| Crystal | Symmetry | Theory | Result |
|---|---|---|---|
| Fe2Sc3Mg | P4/mmm, No. 123 | GGA-PBEsol | C33 97.39 GPa; C44 34.31 GPa; ν_VRH 0.304; isotropic aggregate VP 5.419 km s⁻¹; polycrystalline shear wave velocity 2.877 km s⁻¹; Debye temperature from elastic constants 369.9 K |
| TaZr3C2 | P-3m1, No. 164 | GGA-PBEsol | C33 258.2 GPa; C44 17.79 GPa; highest Gamma-point phonon wavenumber of the calculated cell 630.4 cm⁻¹; Ta2C–Zr2C mixing energy (P-3m1 endmembers as reference) 33.11 meV/atom; ν_VRH 0.346 |